Calculated properties

HSE06 with spin-orbit coupling where it matters, at 300 K predicts that LiBiSe2 in P3m1 has a m*_DOS,e (HSE06) of 0.50 m0. HSE06 predicts that Gd2 O4 Sr1 in Pnma (remark: without spin-orbit coupling) has a m*_DOS,e (HSE06) of 0.88 m0, a HSE06 Fermi surface complexity factor for electrons of 1, a me* (HSE06, lightest direction) of 0.60 m0, a me* (HSE06, heaviest direction) of 1.32 m0, a minimum vertical separation between the two lowest conduction bands near the CBM (HSE06) of 0.36 eV and an assured electron Fermi-surface complexity factor Nv*K* at the HSE06 level of 1.